First-principles data

6-cation-layer rutile (P42/mnm) TiO2(100) slab in vacuum, 2×2 cell, with 3 NH3 taken up on each face per 54 Å² cell by one-shot HSE06 on r2SCAN+rVV10 orbitals and geometries (remark: not checked against measurements; these methods wrongly put other TiO2 phases below rutile) → energy relative to the bulk rutile (P42/mnm) phase and free NH3 at 0 K 16.6 meV per cation